* ordered Ba0.5Sr0.5F (space group C2/m): GGA-PBEsol average volume per atom 27.5 Å³ per atom
* ordered Na2Se0.5S0.5 (space group P4/mmm): PET-OMat-S (machine-learned potential) average volume per atom 25.2 Å³ per atom
* NbW3RuC5 (space group P3m1): GGA-PBEsol average volume per atom 10.3 Å³ per atom
* Ca2Ni3Au intermetallic (space group R-3m): r²SCAN average volume per atom 16.5 Å³ per atom